Simulation summary

Crystal; Symmetry; System; Method; Surface formation energy [J m-2]
Ni₇Pd₃; #12; (1 1 0) facet, 10.4 Å film; SevenNet-0 (machine-learned potential); 1.79
AuLa₈Zn₂; #12; (0 1 0) facet, 7.8 Å film; r²SCAN; 0.83